Simulation summary

a two-atom system of uncharged Si and Os in free space (lowest electronic state found, classical scattering by the repulsive part of the potential, by centre-of-mass energy) was studied in scalar-relativistic PBE0 (remark: not checked against measurements), where its transport cross-section σ_tr at E = 100 eV equals 3.87 Å², its transport cross-section σ_tr at E = 300 eV equals 2.42 Å², its transport cross-section σ_tr at E = 1000 eV equals 1.27 Å² and its transport cross-section σ_tr at E = 3000 eV equals 0.649 Å².
Within ωB97X-D3(BJ), the transition state for the protolysis reaction RhCl(CO)2 + (CH3)2NNH2 → Rh(CH3N(CH3)NH)(CO)2 + HCl in the gas phase (singlet path) is found to have a breaking Rh–Cl bond length of 3.51 Å, a Mayer bond order of the scissile rhodium–chlorine bond of 0.10, a breaking H–N bond length of 1.11 Å, a Mayer bond order of the scissile hydrogen–nitrogen bond of 0.67, an interatomic distance R(Rh-N) of the incipient bond of 2.05 Å and a Mayer bond order between the bond-forming Rh and N atoms of 0.84.
Within DFT (r2SCAN), P at the [1-210](20-21) STGB in hcp Ru (tilt axis [1-210], boundary plane (20-21)) (one solute atom per 0.72 nm²) (remark: only its sign was checked against measurements; the host has moments that may be an artifact) is found to have a ΔW_sep per solute atom (Rice-Wang), as-cleaved solute site, negative for embrittlement of -1.19 eV and a change in ideal work of separation per area, solute remaining where cleavage leaves it of -0.27 J/m2.
Within transition-state theory on HSE06-D3(BJ)//r2SCAN+rVV10, the reaction [C4H10N]* + HfCp(NMe2)3 → NMe2* + [C4H10N]Hf(C5H5)(NMe2)2 (HfCp(NMe2)3 = (cyclopentadienyl)tris(dimethylamido)hafnium) at a full inhibitor layer of butylamine (bound by BuNH2 + OH* → C4H10N* + H2O; 4.2 per nm²), less one molecule per cell, on a-HfO2 slab with 6.7 surface OH per nm² (1.19 nm² cell, gas at 10 Pa) (remark: not checked against measurements; from a constrained structure, not a true saddle; in the adsorbed product the ligand only bridges to the surface; one patch of a glass that a learned potential made; the constraint may raise the top; with estimated vibrations) is found to have a log₁₀ of the net reaction rate per surface site (s⁻¹) at 150 °C, side reactions ignored of -15.5, a log₁₀ of the net reaction rate per surface site (s⁻¹) at 250 °C, side reactions ignored of -13.9 and a log₁₀ of the net reaction rate per surface site (s⁻¹) at 350 °C, side reactions ignored of -12.8.
Within rev-vdW-DF2, the elementary step CHNH* + * → HCN* + H* on NiSi2(111) with Si termination (remark: not checked against measurements) is found to have a reaction energy with each species adsorbed separately of 0.39 eV.
Within scalar-relativistic CCSD(T), a two-atom system of uncharged Sc and I in free space (lowest electronic state found, relative to the separate atoms) (remark: not checked against measurements) is found to have an energy relative to the separated atoms at R = 0.25 Å of 11320.1 eV, an energy relative to the separated atoms at R = 0.3 Å of 7313.6 eV, an energy relative to the separated atoms at R = 0.35 Å of 4939.5 eV, an energy relative to the separated atoms at R = 0.4 Å of 3474.8 eV, an energy relative to the separated atoms at R = 0.5 Å of 1889.9 eV and an energy relative to the separated atoms at R = 0.6 Å of 1063.1 eV.
Within r2SCAN+rVV10, bis(cyclopentadienyl)dimethylhafnium adsorbed on a full inhibitor layer of butanethiol (bound by BuSH → C4H9* + S* + ½ H2; 2.7 per nm²), less one molecule per cell, on clean W(110) (1.48 nm² cell) is found to have a nearest-neighbor distance from the molecule's C to surface W of 2.54 Å, an elevation of the precursor's Hf above the highest non-hydrogen atom of the undisturbed layer of 0.3 Å and a Bader net charge of the adsorbate of -0.02 e.
An O atom (bonded to 2 In and 2 Zn; 3.77 Å from the defect) at interstitial H (charge -1; as H on metal; nearest metals Zn at 1.7 Å, In at 2.0 Å, In at 3.0 Å, Zn at 3.1 Å and In at 3.5 Å) in amorphous InGaZnO_x (In/Ga/Zn molar ratio 5/1/3) was studied in DFT (r2SCAN) (remark: not checked against measurements; a learned potential made the glass; usually not the lowest form at this charge; without the cell's charged background, about 0.2 eV higher per unit of positive charge; with the core hole its sign may differ), where its ΔE_B(O 1s, initial state) with respect to the pristine-film O average equals -0.31 eV and its defect-induced initial-state shift in the O 1s binding energy of the same atom equals -0.13 eV.
A Zn atom (bonded to 4 O; 2.57 Å from the defect) at interstitial H (charge +1; as a hydroxyl; nearest metals Zn at 2.4 Å, Zn at 2.6 Å, Zn at 2.6 Å, In at 2.7 Å and Zn at 2.8 Å) in a-InZnO (In:Zn = 1:2) was studied in HSE06 on r2SCAN geometries (remark: such values missed their lab check; a learned potential made the glass), where its electric quadrupole interaction constant C_Q(⁶⁷Zn) equals -16.2 MHz.
An In atom (bonded to 2 C and N, and to O of the surface) of intact adsorbed (3-dimethylaminopropyl)dimethylindium on bare a-InGaZnO4 (coverage 0.86 per nm²) was studied in PBEsol ΔSCF on r2SCAN+rVV10 geometries (remark: not checked against measurements; one small patch, and a learned potential made the glass; partly dissociated, with a bond stretched by over 18%; at best metastable, as a reacted form is lower), where its core-level In 3d5/2 binding-energy shift (relative to In bonded to 3 C and N in gaseous InMe2(dmp)) equals 1.50 eV.
Within PBEsol + Kubo-Greenwood, anti-site disordering in TaSi2 in P6_222, #180 (long-range order parameter 0.76, where 1 is ordered and 0 random, atoms at rest, averaged over directions) (remark: not checked against measurements) is found to have a residual electrical resistivity of 179 μΩ cm.
Within harmonic transition-state theory on r2SCAN+rVV10//rev-vdW-DF2, the reaction Ir(Cp)* + O* → Ir(cyclo[CCHCHCHCH])* + OH* on Ir(111) (remark: the same calculation in rev-vdW-DF2 missed its lab check on barriers) is found to have a log10 of the forward reaction rate per site in s⁻¹ at unit coverages and 200 °C of -6.8, a log10 of the forward reaction rate per site in s⁻¹ at unit coverages and 300 °C of -3.4, a log10 of the forward reaction rate per site in s⁻¹ at unit coverages and 400 °C of -1.1 and a log10(k_rev/s⁻¹) at 300 °C, per site at unit coverages of 5.0.
Within r2SCAN on r2SCAN+rVV10 geometries, a surface O atom (bonded to H and Si, and to Si of the adsorbate; 0.5 Å below the adsorbate-free surface's top heavy atom) beside intact adsorbed SiH2 on amorphous SiO2 surface with OH at an areal density of 4.1 nm⁻² (coverage 0.69 per nm²) (remark: one small patch, and a learned potential made the glass; the surface is metastable, as it has a lower form; at best metastable, as a reacted form is lower) is found to have a Bader atomic charge q(O) in the electronic ground state of -1.53 e and a net Bader charge of the core-ionized oxygen atom, core-hole charge included of -0.91 e.
An O atom (neighbours Ga at 1.83 Å (which has 4 O), Ga at 1.94 Å (5 O), Zn at 2.05 Å (5 O); H at 2.29 Å; 2.29 Å from the defect) at interstitial H (charge 0; as H on metal; nearest metals Zn at 1.7 Å, Ga at 1.9 Å, Ga at 2.7 Å, Zn at 2.9 Å and Ga at 2.9 Å) in a-GaZnO (Ga:Zn = 1:2) was studied in DFT (r2SCAN) (remark: a learned potential made the glass; the structure isn't a minimum in HSE06; this form is never the stable one in HSE06), where its s-orbital spin population in the atom's PAW sphere equals 0.004 electrons and its atomic p spin population (PAW sphere) equals 0.105 electrons.
the reaction 3 Ir(EtCp)(cod)(g) + 5 SiH2I2(g) → Ir3Si5(s) + 3 cyclo[C(CHCH3)CHCHCHCH](g) + 3 CHCCCH(g) + 6 C2H2(g) + 31/2 H2(g) + 10 I(g) (cod: 1,5-cyclooctadiene) was studied in rev-vdW-DF2 (remark: this method missed its lab check, putting depositions too far uphill), where its E_elec(products) − E_elec(reactants) equals 44.37 eV, its reaction Gibbs energy at 200 °C with all gaseous species at partial pressures of 1 bar equals 21.58 eV, its reaction Gibbs energy at 300 °C with all gaseous species at partial pressures of 1 bar equals 17.52 eV and its reaction Gibbs energy at 400 °C with all gaseous species at partial pressures of 1 bar equals 13.41 eV.
A Ga atom (in C2H6Ga; bonded to 2 C, and to Si of the surface) of reacted GaMe3 (split into C2H6Ga (on Si) and CH3 (on Si)) on (2×1)-reconstructed Si(100) surface with each dimer atom capped by one H (coverage 0.85 per nm²) was studied in r2SCAN+rVV10 (remark: other products may be lower), where its minimum Ga–C bond length equals 1.96 Å, its distance from Ga to its farthest bonded C neighbor equals 1.97 Å, its d(Ga–Si_surf) equals 2.41 Å and its height relative to the topmost heavy atom of the surface before adsorption equals 2.5 Å.